Simulation summary

| Crystal | System | Method | Remark | Smallest pseudocubic lattice constant [angstrom] | Intermediate edge length of the pseudocubic cell [angstrom] | Pseudocubic long-axis length [angstrom] |
|---|---|---|---|---|---|---|
| tetragonal (P42/nmc) Hf0.5Zr0.5O2 with Al on 6.25% of the cation sites, Ge on 3.12% of the cation sites and compensating vacancies on 1.56% of the O sites | stress-free, one quasi-random Zr15Hf14Al2GeO63 cell | PBEsol | not checked against measurements; the tetragonal cell is distorted, and is tetragonal only on average | 5.042 | 5.055 | 5.179 |
| HfO2 in the monoclinic P21/c phase | on a (011) polar-phase template at -1% epitaxial strain, each phase in its own minimum-energy orientation | LDA | not checked against measurements | 5.057 | 5.131 | 5.323 |
| O-deficient, Co-doped monoclinic ZrO2 (P21/c), 9.38% of cation sites holding Co and 4.69% of O sites empty for charge neutrality | zero stress, one Zr29Co3O61 special quasirandom structure (SQS) | r2SCAN+rVV10 | not checked against measurements | 5.144 | 5.156 | 5.306 |
| tetragonal (P42/nmc) Hf0.5Zr0.5O2 with Sc on 6.25% of the cation sites and compensating vacancies on 1.56% of the O sites | clamped to the polar phase's (001) plane at -3% biaxial strain, in its own lowest orientation, one quasi-random Hf15Zr15Sc2O63 cell | LDA | not checked against measurements | 4.846 | 5.031 | 5.129 |